DFT results

crystal  space group  case  theory  remark  largest ¹⁷O shielding span Ω [ppm]
Ba3Sc2O6  I4/mmm  element: O  PBEsol  with PBEsol standing in  412